First-principles data

AM05 gives yttrium aluminum oxide (Y3AlO6) (R3, No. 146) a calculated direct gap E_g,dir of 4.732 eV.

HSE06@PBE gives PbCd2S3 (Cc) (-3.6% uniaxial strain along [010]) a calculated direct gap E_g,dir of 2.753 eV.